Calculated properties

trigonal Sc3Sb2Te in P-3m1, no. 164 | DFT-r2SCAN | ab-plane electron-phonon resistivity at 300 K 21.83 μΩ-cm | c-axis resistivity due to electron-phonon scattering at 300 K 28.98 μΩ-cm | λ 0.202 | electronic MFP λ_e (T = 300 K) 10.56 nm
monoclinic ZrTiV10 in C2/m, no. 12 | DFT-PBEsol | bulk modulus B 167 GPa
orthorhombic Cu2GeS2Se in Imm2, no. 44 | PET-MAD-S 1.6 (machine-learned potential) (remark: without LO-TO splitting) | maximum zone-center phonon frequency (no LO-TO splitting) 361 cm-1
WSi in P4/nmm, +1% uniaxial strain along [100] | DFT-HSE06 | calculated band-gap energy 0.0 eV
MgCd4S5 in R3m | DFT-PBEsol (remark: without LO-TO splitting) | maximum zone-center phonon frequency (no LO-TO splitting) 364 cm-1
trigonal HfSn3SSe7 in P3m1, no. 156, (0001)-plane biaxial strain: -1.2% | DFT (LDA) | atomic volume 24 A^3/atom
rhombohedral BaSrBiAsO6 in R3, no. 146 | SCAN | heat of formation -2.2 eV atom⁻¹
Co2RhNi3Mg6 in Immm, +2% biaxial strain in the (001) plane | DFT-r2SCAN | a 4.350 Å | b-axis length 6.153 Å | c-axis lattice parameter 12.64 Å | density 5.327 g/cm³ | avg. NN distance r_NN 2.596 Å | minimum distance from Mg to its nearest neighbors 2.584 Å
monoclinic copper germanium sulfide, -0.8% [001] uniaxial strain | DFT-PBEsol | lowest zone-centre optic mode frequency (negative when imaginary) 65.12 cm-1
Sc4Cu4O4SSe3 in P4mm | DFT-r2SCAN (remark: without LO-TO splitting) | maximum zone-center phonon frequency (no LO-TO splitting) 649 cm-1
In2Al3AsP4 in R3m | MGGAC | direction-averaged hole mass m_h (harmonic mean) 0.370 m₀
orthorhombic PdNi2AuSn2 in Cmmm, no. 65 | DFT-r2SCAN | atomic volume 18 A^3/atom
tetragonal Pd5SiAs in P4/mmm, no. 123 | DFT (LDA) | atomic volume 15 A^3/atom
tetragonal Hf2Zr2N3 in I4/mmm, no. 139, using the Hf2Nb2N3 cell parameters | DFT-PBEsol | resistivity ρ at 300 K 27 μΩ-cm
tetragonal BaRu2SiP in I4mm, no. 107 | DFT-r2SCAN | ab-plane electron-phonon resistivity at 300 K 21.90 μΩ-cm | c-axis resistivity due to electron-phonon scattering at 300 K 17.02 μΩ-cm | λ 0.244 | electronic MFP λ_e (T = 300 K) 10.48 nm
tetragonal Ti2NbIr in P42/mmc, no. 131 | DFT-PBEsol | DOS within ~0.2 eV of E_F 1.070 states/eV per atom | G_VRH 66.52 GPa | Hill Young's modulus E_H 179.8 GPa | second-order elastic constant C11 310.6 GPa | second-order elastic constant C12 134.7 GPa | second-order elastic constant C13 143.7 GPa
monoclinic Ca2In3GaTe8 in Pm, no. 6, (010)-plane biaxial strain: +1.2% | DFT-r2SCAN | lowest zone-centre optic mode frequency (negative when imaginary) 20.59 cm-1
tetragonal AgInSnTe4 in I-4, no. 82 | optB88-vdW (remark: doubtful: it includes the strain energy of another functional's geometry) | heat of formation -0.2 eV atom⁻¹
rhombohedral SrCaBi2O6 in R3, no. 146, (10-10)-plane biaxial strain: -2.25%, cell clamped out of plane | r²SCAN+D3(BJ)-ATM | orientationally averaged electronic relative permittivity ε_r,∞ 4.603 | isotropically averaged refractive index n(λ → ∞) 2.146
tetragonal CaRh2TlPb in I4mm, no. 107, under 5 GPa | DFT-r2SCAN | DOS within ~0.2 eV of E_F 0.405 states/eV per atom
tetragonal Mg3Ca in I4/mmm, no. 139 | vdW-DF-cx | atomic volume 27 A^3/atom
In3GaS2Se4 in P1 | DFT-HSE06 | density 4.673 g/cm³ | avg. NN distance r_NN 2.404 Å | a 6.981 Å | b-axis length 6.982 Å | c-axis lattice parameter 7.063 Å | average distance d_avg from Ga to the 4 nearest atoms 2.403 Å
orthorhombic Ca2CO4 in Pnma, no. 62 | DFT-HSE06 | calculated band-gap energy 5.5 eV
trigonal CaZn3SSe3 in P3m1, no. 156 | DFT-PBEsol | atomic volume 24 A^3/atom
monoclinic strontium pyroniobate in C2/m, no. 12 | MACE-MPA-0 (machine-learned potential) | bulk modulus B 67 GPa
rhombohedral Ag2PtF6 in R-3, no. 148, shear strain of +1.5% between the [1-100] and [0001] directions | DFT-HSE06 (remark: doubtful: it relaxed to a cell whose proportions differ from the given one's by over 8%) | calculated minimum direct energy gap 4.513 eV | strain energy per atom -0.003 meV/atom | τ_shear 0.041 GPa
tetragonal B2PAs in P-4m2, no. 115, shear strain of +4.5% between the [100] and [001] directions | Hartree-Fock | calculated minimum direct energy gap 7.646 eV
Cs2Cd2BrCl5 in Cm, on the lattice of Cs2Pb2BrCl5 | DFT-PBEsol (remark: without LO-TO splitting) | maximum zone-center phonon frequency (no LO-TO splitting) 191 cm-1
rocksalt indium monotelluride, shear strain of +1.5% between the [001] and [110] directions | DFT-PBEsol | DOS within ~0.2 eV of E_F 0.461 states/eV per atom | average electron speed at the Fermi level 10.10 10⁵ m/s | strain energy per atom 0.300 meV/atom | τ_shear 0.217 GPa
monoclinic Sn2GeSe2S in Cm, no. 8 | DFT-r2SCAN (remark: doubtful: it relaxed to a cell whose proportions differ from the given one's by over 8%) | direction-averaged hole mass m_h (harmonic mean) 0.200 m₀ | G_VRH 14.44 GPa | Hill Young's modulus E_H 36.32 GPa | maximum zone-centre vibrational frequency of the computational cell 251.5 cm-1 | energy of mixing ΔE_mix (reference states: Sn2GeSe3 and Sn2GeS3, both in space group P3m1) 0.684 meV/atom | Poisson's ratio from the Hill-averaged bulk and shear moduli 0.258
W2Mo2GeSi7 in P4mm | DFT (LDA) | DOS within ~0.4 eV of E_F 0.126 states/eV per atom
Ca3AuAl3Ge2 in P-62m | WC | calculated band-gap energy 0.0 eV